Simulation summary

With DFT (PBE), we obtain for As4 K1 Mn4 Rb1 (space group Cmmm) a volume per atom of 22.9 A^3/atom.
Calculations on strontium tin oxide (space group Imma) (+0.8% uniaxial strain along [100]) with DFT (PBE) yield a strain energy per atom of 0.492 meV atom⁻¹ and a uniaxial tensile stress (negative in compression) of 1.629 GPa.